First-principles data

Si5C (space group Imm2), V_{C}^{0}, 30-atom cell / GGA-PBEsol / average displacement of first-nearest-neighbor atoms away from the defect site: -0.077 angstrom / maximum host-atom displacement: 0.463 angstrom
Ge5SiN8 (space group I-4), neutral Ge vacancy (site 1 of 2), 28-atom cell / r²SCAN / average displacement of first-nearest-neighbor atoms away from the defect site: -0.003 angstrom / maximum host-atom displacement: 0.081 angstrom